Calculated properties

Task: estimate the LDA result for NaBaSrO6I (No. 216).
Answer: static dielectric constant 19

Q: What does r2SCAN+D3(BJ) give for a neutral silver antisite on the tin site (Ag_Sn) in Nb4AgSnC2 (No. 187) (32-atom host supercell, chemical potentials taken from the elemental phases)?
A: The formation energy is 0.1 eV.